[r²SCAN+rVV10] CdInAlS4, sheet (remark: doubtful): E_vac − E_CBM = 3.89 eV
[r2SCAN] MoTe2, sheet, two layers, turned 180°, Te over Mo: E_vac − E_CBM = 3.89 eV